Calculated properties

Sc2O3, (0001) surface slab, about 7 Å thick / WC / electron affinity: 3.61 eV
Al5GaAs6 in P31m, (10-10) surface, 18.2 Å film / DFT (PBE) / electron affinity: 3.91 eV
TiO2(B) in C2/m, no. 12, (001)-oriented surface, 12.7 Å film / LAK / electron affinity: 4.28 eV [experiment: TiO2 (rutile, P42/mnm): electron affinity = 3.9 eV (approximate)]
SnO2 in I4/m, (100) surface, 16.2 Å film / PBE+D3 / electron affinity: 6.89 eV [experiment: SnO2 (P42/mnm): electron affinity = 4.9 eV]
Pb5S3Se2 in R-3m, (11-20) surface, 8.5 Å film / DFT (PBE) / electron affinity: 3.45 eV
HfSn3Se8 in P-3m1, no. 164, two-dimensional crystal, 2 layers / PBE+D3(BJ) / electron affinity: 5.68 eV
β-Zn2V2O7(110) slab in C2/m, no. 12, 5.0 Å film / r2SCAN meta-GGA / electron affinity: 5.20 eV
BiSbSTe2, two-dimensional crystal / r2SCAN meta-GGA (remark: doubtful) / electron affinity: 3.93 eV